compound & symmetry & theory & result \\
\hline
SnNi$_{2}$Y$_{2}$ & P4/mbm, tetragonal & r²SCAN & unscreened plasma energy of free electrons 3.93 eV; least unscreened plasma energy over polarisations 3.07 eV; lowest plasmon 14.50 eV; plasmonic quality −ε1/ε2 at 633 nm 0.18; sunlight absorbed by an opaque piece 41 %; daylight through a 10 nm film 26 % \\
AuPtMg$_{3}$ & Fmmm, orthorhombic & r²SCAN & unscreened plasma energy of free electrons 5.83 eV; least unscreened plasma energy over polarisations 5.52 eV; lowest plasmon 9.09 eV; plasmonic quality −ε1/ε2 at 633 nm 1.0; sunlight absorbed by an opaque piece 27 %; daylight through a 10 nm film 33 % \\
GaCu$_{3}$Ca$_{3}$ & C2/m, monoclinic & r²SCAN & unscreened plasma energy of free electrons 3.36 eV; least unscreened plasma energy over polarisations 2.26 eV; lowest plasmon 10.91 eV; plasmonic quality −ε1/ε2 at 633 nm 0.78; sunlight absorbed by an opaque piece 32 %; daylight through a 10 nm film 38 % \\
Rh$_{5}$Y$_{2}$B$_{2}$Sb & P4/mbm, tetragonal & r²SCAN & unscreened plasma energy of free electrons 3.62 eV; least unscreened plasma energy over polarisations 1.93 eV; lowest plasmon 12.84 eV; sunlight absorbed by an opaque piece 47 %; daylight through a 10 nm film 26 %; width of hyperbolic range 0.00 eV \\
CaSrN & R3m, rhombohedral & r2SCAN+rVV10 & unscreened plasma energy of free electrons 2.72 eV; least unscreened plasma energy over polarisations 0.94 eV; lowest plasmon 1.36 eV; interband onset 1.72 eV; width of clear window above plasmon 0.36 eV; sunlight absorbed by an opaque piece 68 % \\
MnYbSb$_{2}$ & P4/nmm, tetragonal & r²SCAN & unscreened plasma energy of free electrons 2.16 eV; least unscreened plasma energy over polarisations 0.38 eV; sunlight absorbed by an opaque piece 49 %; daylight through a 10 nm film 39 %; mean interband ε2 from 800 to 2500 nm 35 \\
La4Pt3Ga & Pmm2 & r²SCAN & unscreened plasma energy of free electrons 3.36 eV; least unscreened plasma energy over polarisations 2.28 eV; lowest plasmon 12.01 eV; plasmonic quality −ε1/ε2 at 633 nm 0.06; sunlight absorbed by an opaque piece 44 %; daylight through a 10 nm film 35 % \\
Cu$_{2}$IrY$_{2}$ & C2/m, monoclinic & r²SCAN & unscreened plasma energy of free electrons 3.22 eV; least unscreened plasma energy over polarisations 2.64 eV; lowest plasmon 13.03 eV; plasmonic quality −ε1/ε2 at 633 nm 0.14; sunlight absorbed by an opaque piece 42 %; daylight through a 10 nm film 26 % \\
Ag$_{4}$SbSe$_{4}$ & C2/m, monoclinic & r2SCAN+rVV10 & unscreened plasma energy of free electrons 2.82 eV; least unscreened plasma energy over polarisations 1.57 eV; lowest plasmon 14.47 eV; sunlight absorbed by an opaque piece 59 %; daylight through a 10 nm film 32 %; width of hyperbolic range 0.39 eV \\
TaW2 & Fmmm & r²SCAN & unscreened plasma energy of free electrons 7.07 eV; least unscreened plasma energy over polarisations 6.83 eV; plasmonic quality −ε1/ε2 at 633 nm 0.14; sunlight absorbed by an opaque piece 36 %; daylight through a 10 nm film 21 %; width of hyperbolic range 0.00 eV \\
RhPd2Zn3Ga3 & P-62m & r²SCAN & unscreened plasma energy of free electrons 5.71 eV; least unscreened plasma energy over polarisations 4.89 eV; lowest plasmon 15.01 eV; plasmonic quality −ε1/ε2 at 633 nm 0.26; sunlight absorbed by an opaque piece 34 %; daylight through a 10 nm film 28 % \\
Bi$_{4}$AuPd & I4/mcm, tetragonal & r2SCAN+rVV10 & unscreened plasma energy of free electrons 4.34 eV; lowest plasmon 12.18 eV; plasmonic quality −ε1/ε2 at 633 nm 0.25; sunlight absorbed by an opaque piece 32 %; daylight through a 10 nm film 15 %; width of hyperbolic range 0.00 eV \\
FeMnV & P3m1, trigonal & r²SCAN & unscreened plasma energy of free electrons 3.58 eV; least unscreened plasma energy over polarisations 2.93 eV; lowest plasmon 9.77 eV; sunlight absorbed by an opaque piece 42 %; daylight through a 10 nm film 18 %; width of hyperbolic range 0.00 eV \\
CoMn$_{2}$Si & Pmmm, orthorhombic & r²SCAN & unscreened plasma energy of free electrons 3.61 eV; least unscreened plasma energy over polarisations 2.84 eV; lowest plasmon 19.08 eV; sunlight absorbed by an opaque piece 50 %; daylight through a 10 nm film 23 %; width of hyperbolic range 0.00 eV \\
PtCuTe$_{4}$ & P2/m, monoclinic & r2SCAN+rVV10 & unscreened plasma energy of free electrons 4.64 eV; least unscreened plasma energy over polarisations 4.57 eV; lowest plasmon 18.22 eV; plasmonic quality −ε1/ε2 at 633 nm 0.70; sunlight absorbed by an opaque piece 30 %; daylight through a 10 nm film 21 % \\
Ga$_{16}$Pt$_{3}$La$_{4}$ & P4/mmm, tetragonal & r²SCAN & unscreened plasma energy of free electrons 3.12 eV; least unscreened plasma energy over polarisations 1.97 eV; lowest plasmon 13.83 eV; plasmonic quality −ε1/ε2 at 633 nm 0.07; sunlight absorbed by an opaque piece 39 %; daylight through a 10 nm film 16 % \\
Ca2Rh4InAs3 & P-4m2 & r²SCAN & unscreened plasma energy of free electrons 3.39 eV; least unscreened plasma energy over polarisations 2.98 eV; lowest plasmon 14.99 eV; plasmonic quality −ε1/ε2 at 633 nm 0.34; sunlight absorbed by an opaque piece 42 %; daylight through a 10 nm film 34 % \\
ZnMg$_{2}$ & Pnma, orthorhombic & r²SCAN & unscreened plasma energy of free electrons 6.67 eV; least unscreened plasma energy over polarisations 6.52 eV; lowest plasmon 11.61 eV; plasmonic quality −ε1/ε2 at 633 nm 1.6; sunlight absorbed by an opaque piece 16 %; daylight through a 10 nm film 16 % \\
In$_{3}$AuAg$_{2}$Ca$_{3}$ & P$\bar{6}$2m, hexagonal & r²SCAN & unscreened plasma energy of free electrons 4.43 eV; least unscreened plasma energy over polarisations 3.95 eV; lowest plasmon 10.66 eV; plasmonic quality −ε1/ε2 at 633 nm 0.53; sunlight absorbed by an opaque piece 33 %; daylight through a 10 nm film 31 % \\
Mg$_{2}$BaGeSi & I4mm, tetragonal & r²SCAN & unscreened plasma energy of free electrons 1.94 eV; least unscreened plasma energy over polarisations 1.80 eV; lowest plasmon 12.14 eV; sunlight absorbed by an opaque piece 55 %; daylight through a 10 nm film 23 %; width of hyperbolic range 0.00 eV \\
Pt$_{3}$Ca$_{3}$Ge & C2/m, monoclinic & r²SCAN & unscreened plasma energy of free electrons 3.30 eV; least unscreened plasma energy over polarisations 2.23 eV; lowest plasmon 10.63 eV; plasmonic quality −ε1/ε2 at 633 nm 0.17; sunlight absorbed by an opaque piece 45 %; daylight through a 10 nm film 36 % \\
SnPdIrZr & F$\bar{4}$3m, cubic & r²SCAN & unscreened plasma energy of free electrons 4.13 eV; lowest plasmon 14.40 eV; sunlight absorbed by an opaque piece 50 %; daylight through a 10 nm film 25 %; mean interband ε2 from 800 to 2500 nm 20 \\
AuMg$_{3}$Ba & Pm$\bar{3}$m, cubic & r²SCAN & unscreened plasma energy of free electrons 2.91 eV; lowest plasmon 7.95 eV; plasmonic quality −ε1/ε2 at 633 nm 0.02; sunlight absorbed by an opaque piece 47 %; daylight through a 10 nm film 26 %; mean interband ε2 from 800 to 2500 nm 21 \\
Ca2YZn9 & R-3m & r²SCAN & unscreened plasma energy of free electrons 4.84 eV; least unscreened plasma energy over polarisations 4.59 eV; lowest plasmon 12.30 eV; plasmonic quality −ε1/ε2 at 633 nm 1.0; sunlight absorbed by an opaque piece 31 %; daylight through a 10 nm film 32 % \\